## AsGaO2S [P4mm, No. 99]
DFT-PBEsol results
electron effective mass m*: 0.26 m_0

## AlGaSe2 [Pnma, No. 62]
DFT (LDA) results
electron effective mass m*: 0.40 m_0

## sodium metaborate [I-42d, No. 122]
DFT-PBEsol results
electron effective mass m*: 0.55 m_0

## Ag3S2SbTe2 [C2, No. 5]
r2SCAN+D4 results
remark: doubtful: the gap is so narrow that the bands may be inverted
electron effective mass m*: 0.08 m_0

## Al5As3GaSb3 [P3m1, No. 156]
DFT-r2SCAN results
remark: doubtful: the gap is so narrow that the bands may be inverted
electron effective mass m*: 0.08 m_0

## BaCaCdTe3 [Cmcm]
DFT-PBEsol results
electron effective mass m*: 0.44 m_0

## Al2CaO6Zr [R3, No. 146]
DFT (LDA) results
remark: doubtful
electron effective mass m*: 1.99 m_0

## F7InLuSc [Amm2, No. 38]
DFT-PBEsol results
electron effective mass m*: 1.25 m_0

## BiFS3Se2 [P1, No. 1]
HSE06+D3(BJ) results
remark: doubtful
electron effective mass m*: 0.53 m_0

## Ag2B2SeTe3 [C2, No. 5]
HISS results
electron effective mass m*: 0.31 m_0

## BaCu2GeS3Se [P1, No. 1]
DFT-r2SCAN results
electron effective mass m*: 0.47 m_0

## calcium metatantalate [P4/mmm, No. 123]
r2SCAN+rVV10 results
remark: doubtful
electron effective mass m*: 0.43 m_0

## BeKSb [P6_3/mmc, No. 194]
TASK results
electron effective mass m*: 0.51 m_0

## Br2I2PbZn [C2/m, No. 12]
HSE06+D3(BJ) results
remark: doubtful
electron effective mass m*: 0.60 m_0

## KNaS2Zn [C2/c, No. 15]
DFT-PBEsol results
electron effective mass m*: 0.27 m_0

## Al6InSb7 [R3m, No. 160]
DFT-r2SCAN results
electron effective mass m*: 0.28 m_0

## CaTl2SiSe4 [I-42m]
GLLB-SC results
electron effective mass m*: 0.52 m_0

## BiPSb2Se4Te2 [Cm, No. 8]
SCAN+rVV10 results
electron effective mass m*: 0.21 m_0

## CsKMnF2Cl4 [I-4m2]
DFT-PBEsol results
electron effective mass m*: 1.14 m_0

## AuPbAs [R3m]
HLE16 results
electron effective mass m*: 0.24 m_0

## AgAuIn2Te4 [Fmm2, No. 42]
DFT-PBEsol results
electron effective mass m*: 0.20 m_0

## TiHfS3Se [P3m1]
DFT-HSE06 results
electron effective mass m*: 0.68 m_0

## PtS8Sn3 [R-3m, No. 166]
GAM results
electron effective mass m*: 0.53 m_0

## Hg2SSe3Zn2 [C2, No. 5]
DFT-r2SCAN results
electron effective mass m*: 0.06 m_0

## ZnGe4O9 [C2]
HISS results
electron effective mass m*: 0.35 m_0

## Na6AsPS8 [Pm]
rVV10 results
remark: doubtful
electron effective mass m*: 0.63 m_0

## SrMnF6 [R-3m]
DFT-r2SCAN results
remark: doubtful
electron effective mass m*: 2.24 m_0

## HfPt2Ru2Sb4Ti3 [C2, No. 5]
DFT-r2SCAN results
electron effective mass m*: 0.73 m_0

## Ag2CuF6Ga [C2/m, No. 12]
DFT-HSE06 results
remark: doubtful: it relaxed to a cell whose proportions differ from the given one's by over 8%
electron effective mass m*: 0.76 m_0

## Al2GaIn2N5 [I-4m2, No. 119]
DFT-r2SCAN results
electron effective mass m*: 0.17 m_0

## Ca2Zr3O8 [C2/m]
DFT-PBEsol results
electron effective mass m*: 1.04 m_0

## AlCuSeTe [Cc, No. 9]
DFT (LDA) results
electron effective mass m*: 0.11 m_0